First-principles data

HSE03 run on Bi4MgO12Zn (Pm, #6) finished: calculated band gap E_g = 0.74 eV
LDA run on C4HfNb2Ti (C2/m, #12) finished: density of states within about 0.2 eV of the Fermi energy = 0.319 states/eV per atom
r²SCAN run on NbO5V (Cm, #8), (010) surface plane, 5.5 Å film finished: mean distance to the closest neighbouring atom = 1.732 Å, film thickness t from the outermost nuclear positions = 4.987 Å, min. internuclear distance = 1.589 Å
MACE-MPA-0 (machine-learned potential) run on BaSrH3NO6 (P-6) (remark: doubtful: the cell and its end members may not have kept one structure) finished: ΔH_mix relative to Sr2H3NO6 (P-62m) and Ba2H3NO6 (P-62m) = 3.272 meV/atom